According to DFT-PBEsol, TiP (No. 194) has a formation energy of -1.3 eV per atom. Experimentally, it has a formation enthalpy of -283 kJ/mol (hexagonal, 298 K).